DFT results

wurtzite GaN (P63mc), Cd on Ga's site, charge -1
functional: DFT (r2SCAN)
displacement of Cd from the lattice site: 0.02 Å

aluminium nitride, cadmium incorporated on the aluminum sublattice, defect charge of -1
functional: DFT (r2SCAN)
displacement of Cd from the lattice site: 0.04 Å